LiBe2P2 in P-3m1, No. 164 | PBEsol with the coupling to phonons | linear specific heat coefficient 6.00 mJ/(mol K²)
PaOsSn in P-62m | r²SCAN | cell volume per atom 21.1 A^3/atom